compound & space group & method & energy relative to the Ama2 structure [meV/atom] \\
\hline
cristobalite silica & P4$_1$2$_1$2, no. 92 & SevenNet-l3i5 (machine-learned potential) & 1.59 \\